Simulation summary

Crystal; Symmetry; System; Functional; Result
Mo3ReS6Te2; Cm; at 2 GPa; r2SCAN+D3(BJ); "longest distance from Re to its first shell of neighbours 2.385 Å; change in volume -4.025 %"
Sn4Mo3ReW4; Amm2; +0.75% biaxial strain in the (100) plane; r²SCAN; "longest distance from Re to its first shell of neighbours 3.186 Å; strain normal to the (100) plane -0.474 %"